Crystal  Symmetry  System  Theory  Remark  Result
BeZn3S4  I-42m  -  SG4  without LO-TO splitting  highest zone-center phonon frequency 538 cm⁻¹
tetragonal PtTi₂  No. 139  -  LDA  -  lowest optical phonon at the zone centre (negative if imaginary) 150.9 cm⁻¹
Bi2O2S  P-3m1  +1% biaxial strain in the (0001) plane  PET-OMat-S (machine-learned potential)  -  volume 19.0 Å³ per atom
orthorhombic AsPZn  No. 24  -  HSE06  -  formation energy -0.19 eV per atom
monoclinic AlAs₂GaIn₂P₂  No. 8  -  r2SCAN  -  highest zone-centre vibration of the computed cell 419.3 cm⁻¹; energy of mixing from In3AlP2As2 and Ga3AlP2As2 in the Cm structure 23.29 meV/atom
MgTiF6  Fm-3m  -  SOGGA  without LO-TO splitting  highest zone-center phonon frequency 670 cm⁻¹
tetragonal BrILi₄O  No. 107  -  HSE06  -  volume 17.1 Å³ per atom
hexagonal CaRh₃Sn₂  No. 183  -  PBEsol  -  shear modulus (Hill average) 63.41 GPa; Young's modulus (Hill average) 161.8 GPa; elastic constant C11 182.5 GPa; elastic constant C12 63.77 GPa; elastic constant C13 91.38 GPa; elastic constant C33 246.6 GPa